{"compound": "GdZnSbO", "space_group": "#129", "method": "r²SCAN", "maximum spin moment within an atomic sphere [μB]": 6.86}
{"compound": "HgNiF₂", "space_group": "#43", "method": "r2SCAN+U", "maximum spin moment within an atomic sphere [μB]": 1.69, "average spin splitting within 1 eV below the valence band maximum [eV]": 0.065, "mean spin-splitting energy over the first 1 eV of the unoccupied bands [eV]": 0.077, "relative energy of the lowest-lying non-altermagnetic spin structure (lowest altermagnet taken as zero) [meV per magnetic atom]": 0.6}
{"compound": "AgMg₂Nb₂O₈", "space_group": "#2", "method": "r²SCAN", "maximum spin moment within an atomic sphere [μB]": 0.48}
{"compound": "Hg3MnTe4", "space_group": "P-43m", "method": "r2SCAN+rVV10", "maximum spin moment within an atomic sphere [μB]": 4.35}